Formula & Case & Functional & Remark & Result \\
\hline
an isolated pair of neutral Se and Ru atoms & lowest electronic state found, head-on collision, by centre-of-mass energy & scalar-relativistic ωB97M-V & not checked against measurements & minimum approach distance at an energy of 1 eV 1.756 Å; minimum approach distance at an energy of 3 eV 1.688 Å; minimum approach distance at an energy of 10 eV 1.544 Å; minimum approach distance at an energy of 30 eV 1.355 Å; minimum approach distance at an energy of 100 eV 1.113 Å; minimum approach distance at an energy of 300 eV 0.878 Å \\
isolated neutral N–N atom pair & lowest electronic state found, head-on collision, by centre-of-mass energy & scalar-relativistic MP2 & not checked against measurements & minimum approach distance at an energy of 1000 eV 0.2187 Å; minimum approach distance at an energy of 3000 eV 0.119 Å \\